DFT results

crystal; symmetry; system; theory; remark; result
Mn2Ga2Se5; P-3m1, #164; 2D form, 1L nanosheet; hybrid DFT (HSE06); not the ground state; E_vac − E_VBM 4.52 eV
Zr4CoGa; P4/mcc, #124; (1 0 1)-oriented surface, thickness t = 8.3 Å; DFT (r2SCAN); -; work function φ 3.60 eV
TlInF3; C2/m, #12; (0 1 0)-oriented surface, thickness t = 8.7 Å; hybrid DFT (HSE06); -; conduction band minimum below the vacuum level 2.87 eV
hexagonal cadmium telluride; -; substitutional Co on the Cd site (Co_Cd), 1-in-18 replacement; PBEsol0; -; "total magnetic moment per cell 3 μ_B; maximum local spin moment 2.490 μ_B"
PtAu4; I4/m, #87; (1 0 1)-oriented surface, thickness t = 10.3 Å; r²SCAN+SOC; -; work function φ 5.21 eV
YTa2Ni9; R-3m, #166; neutral vacant Ta site (Va_Ta), 36-atom supercell; optB86b-vdW; -; mean density of states in a window of roughly ±0.4 eV centred on E_F 1.079 states/eV per atom
Ag4SiSe4; Cm, #8; -; MS-PBEl; doubtful: it includes the strain energy of another functional's geometry; formation energy from the elements -0.11 eV atom⁻¹
Ir3Ni; Pmmm; (110) surface, 4.4 Å film; hybrid DFT (HSE06); -; mean density of states in a window of roughly ±0.2 eV centred on E_F 0.996 states/eV per atom
YAP (yttrium orthoaluminate); -; substitutional Pb on the Y site (Pb_Y), 1-in-8 replacement; DFT (r2SCAN); -; "calculated maximum bandgap in the neighbourhood of the Fermi energy 4.367 eV; calculated ε(lowest unoccupied) − ε(highest occupied) 0.335 eV"
MnFeAu4Zn2; P4/mmm; -; DFT-PBEsol; -; volume 15.1 Å^3/atom
ZrCo2Al; Fm-3m, #225; -; DFT-PBEsol; -; calculated electronic band gap 0.00 eV
ZrPd4Zn5; P4/mmm, #123; (1 1 0)-oriented surface, thickness t = 4.3 Å; BEEF-vdW; doubtful: it includes the strain energy of another functional's geometry; surface energy σ 1.16 J m⁻²
RbKBrI; P4/mmm, #123; -; DFT (r2SCAN); -; "lattice constant a 4.948 Å; cell length c 7.115 Å"
PtSeTe; P3m1, #156; neutral Se on the Pt site (Se_Pt) (site 2 of 5), 45-atom supercell; HSE06+D3(BJ); -; mean density of states in a window of roughly ±0.4 eV centred on E_F 0.256 states/eV per atom
Sc3Zr2N4; R-3m, #166; -; SevenNet-l3i5 (machine-learned potential); without LO-TO splitting; top zone-centre optical mode 509 cm^-1
Ge3Si; R-3; As substituting for Si, 1 in 16; DFT (r2SCAN); -; "lattice constant a 9.729 Å; cell length c 5.985 Å; average distance from the impurity site to the 4 nearest atoms 2.504 Å; volumetric strain based on volume per atom 0.469 %"